{"formula": "intermetallic Ni3Co2Cu", "sg": "P-3m1, #164", "case": "in the Ti3Co2Cu lattice", "xc": "r²SCAN", "lowest optical-branch frequency at the BZ center (negative for an imaginary mode) [cm⁻¹]": 82.10}
{"formula": "cesium lutetium indium fluoride CsLuInF7", "sg": "Amm2, #38", "xc": "r²SCAN", "lowest optical-branch frequency at the BZ center (negative for an imaginary mode) [cm⁻¹]": 53.71, "one-third of the trace of the high-frequency dielectric tensor": 2.302, "static refractive index n(0) averaged over directions": 1.517}